formula	space group	system	functional	remark	result	measured
BaPt3Si	P4mm	-	DFT (r2SCAN)	-	density 12.63 g/cm3; energy above the convex hull of competing phases 21 meV per atom; energy of cohesion 5.65 eV per atom; total density of states (TDOS) at EF 0.19 per eV per atom	-
DyAgTe2	P-421m	-	hybrid DFT (HSE06)	without spin-orbit coupling	p-type Fermi surface complexity factor calculated with the HSE06 hybrid functional 1.0; HSE06 hole effective mass along the lightest direction 0.34 m_e; mh* in the heaviest direction (HSE06) 0.46 m_e; HSE06 minimum direct VB1–VB2 splitting near the VBM 0.15 eV; assured hole Fermi surface complexity factor (HSE06) 1.0; assured hole density-of-states effective mass (HSE06) 0.40 m_e	-
orthorhombic InMgNi	Fddd, no. 70	(101) facet, spin polarization neglected	DFT (PBEsol)	-	surface energy σ 1.2 J/m^2	-
monoclinic Bi5LaO9	Cm, no. 8	(010) facet	band alignment in G0W0 (on r²SCAN's bands)	a learned potential puts a cut that couldn't be used 0.21 J/m² lower; the crystal distorts in a learned potential	quasiparticle ionisation energy (IE) from G_0W_0 5.30 eV; electron affinity from one-shot GW 3.09 eV; G₀W₀ band-edge margin for HER at pH 7 0.94 eV; G0W0 driving force for oxygen evolution at pH 7 0.04 eV; min(HER margin, OER margin) at pH = 7 (G0W0, lowest-energy facet) 0.04 eV	-
orthorhombic BaCuS3Y	Cmcm, no. 63	-	DFT (r2SCAN)	-	modulus of rigidity (G) 31 GPa; Young's modulus E 79 GPa	-
orthorhombic Co3La2	Cmce, no. 64	(010) facet	RPBE	-	energy of hydrogen adsorption with the revised Perdew–Burke–Ernzerhof (RPBE) functional -0.51 eV; adsorption energy of OH calculated with the RPBE functional -1.88 eV; RPBE adsorption energy of H relative to that of OH 1.37 eV	-
tetragonal Al2GeN4Zn	I-42m, no. 121	(110) facet	DD-RSH-CAM, as a correction to r²SCAN+rVV10	-	E_vac − E_VBM (DD-RSH-CAM) 7.29 eV; electron affinity χ calculated with DD-RSH-CAM 2.37 eV	-
monoclinic CaSe4Tb2	P2/m, no. 10	-	r²SCAN+rVV10	-	bulk modulus 47 GPa	-
NaRhSe2	P-3m1	(10-13) surface	r²SCAN+rVV10	-	surface energy σ 0.8 J/m^2	-
rhombohedral C2TaTh	R-3m, no. 166	(10-14) facet	DFT (r2SCAN)	-	surface energy σ 1.2 J/m^2	-
Fe13Co3	P4/mmm	-	DFT (r2SCAN)	-	mean atomic volume 12 Å³ per atom	-
MgHgSi2P4	I-4	(110) surface	r²SCAN+rVV10	-	surface energy σ 0.9 J/m^2	-
monoclinic CuSe4Y5	C2/m, no. 12	-	DFT (r2SCAN)	-	mean atomic volume 24 Å³ per atom	-
monoclinic Ni3RhSi4	P21/m, no. 11	-	RPBE	on (012)	areal double-layer capacitance Cdl from DFT-RPBE 15.6 μF/cm²; E_pzc from RPBE -0.12 V	-
SrSiTeO6	P312	-	hybrid DFT (HSE06)	-	theoretical bandgap 5.5 eV	-
Zr2Cu	I4/mmm	(110) surface, sites: 1	RPA, on RPBE's structures	-	fluorine adsorption energy in the random phase approximation -2.63 eV	-
Al2SnTe	I-42d	-	the study of doping limits (r²SCAN+rVV10, against HSE06's band edges)	-	VBM-referenced Fermi energy at the hole-doping limit 0.27 eV; CBM energy minus n-type Fermi-level pinning energy 0.407 eV	-
L10 FeNi	P4/mmm	(100) surface	DFT (r2SCAN)	-	surface energy σ 2.6 J/m^2	-
monoclinic ZnC4H2O4·2H2O	Cc, no. 9	(11-2) facet	r²SCAN+rVV10	perhaps lowered by a distortion	surface energy σ 0.4 J/m^2	-
cubic BiCdNi	F-43m, no. 216	(111) facet	RPBE	relaxed again to a volume 9% larger than its try's	adsorption energy of CO calculated with the RPBE functional -1.17 eV; adsorption energy of COOH calculated with the RPBE functional -0.55 eV; CO adsorption energy minus COOH adsorption energy using the RPBE functional -0.62 eV	-
Cu3Au-type Ir3Sc	-	(211) facet	r²SCAN+rVV10	-	surface energy σ 2.9 J/m^2	-
cubic CaGe16Mg31	I-43m, no. 217	-	B3LYP	-	theoretical bandgap 1.3 eV	-
trigonal CdMg2O3	P-3m1, no. 164	-	HSEsol	-	net spin moment 0.0 μB/atom	-
hexagonal Nb3Se4	P63/m, no. 176	-	DFT (PBEsol)	-	theoretical bandgap 0.0 eV	band gap 0 eV (Nb3Te4 type, a metal, no gap)